DFT results

When ordered HgSe0.5Te0.5 in C2 is calculated with DFT (r2SCAN), the energy relative to the I-42m order is 0.914 meV/atom. We ran DFT (r2SCAN) on Sn4SbAs2 in C2 (remark: doubtful: it includes the strain energy of another functional's geometry) and found that its energy relative to the I-42m order is 31.14 meV/atom. We ran DFT-PBEsol on ScBiCu2Se4 in Amm2 and found that its energy relative to the I-42m order is -4.175 meV/atom. When BiAg3Se4 in Pc is calculated with SOGGA (remark: doubtful: it includes the strain energy of another functional's geometry), the energy relative to the I-42m order is 21.99 meV/atom.